1L-NbOCl2 in the NbOI2-type phase, at +2% strain along the metal-oxygen chain axis with the other axis held, uniform polarization reversal at fixed lattice, at the transition state by r2SCAN+rVV10 (remark: not checked against measurements) => shortest Nb-O bond distance (Nb coordination number 6) 1.79 Å, longest Nb–O bond distance at the 6-coordinate Nb site 2.15 Å, shortest Nb-Cl bond distance (Nb coordination number 6) 2.44 Å, longest Nb–Cl bond distance at the 6-coordinate Nb site 2.52 Å
1L-NbOBr2 in the NbOI2-type phase, at +4% strain along the metal-oxygen chain axis with the other axis held, relaxed from a polar start by r2SCAN+rVV10 (remark: not checked against measurements) => shortest Nb-O bond distance (Nb coordination number 6) 1.78 Å, longest Nb–O bond distance at the 6-coordinate Nb site 2.25 Å, shortest Nb-Br bond distance (Nb coordination number 6) 2.59 Å, longest Nb–Br bond distance at the 6-coordinate Nb site 2.68 Å
gaseous Nb(OMe)5 by PBE0-D3(BJ) => shortest Nb-O distance, centre to ligand 1.883 Å, longest Nb-O bond length, centre to ligand 1.914 Å, q_IAO of the central Nb 1.81 e, net atomic charge of the central niobium atom by Bader partitioning 2.86 e
single-layer NbOI2 with the NbOI2 structure, at +2% biaxial strain, uniform polarization reversal at fixed lattice, at the transition state by r2SCAN+rVV10 (remark: not checked against measurements) => shortest Nb-O bond distance (Nb coordination number 6) 1.80 Å, longest Nb–O bond distance at the 6-coordinate Nb site 2.17 Å, shortest Nb-I bond distance (Nb coordination number 6) 2.78 Å, longest Nb–I bond distance at the 6-coordinate Nb site 2.91 Å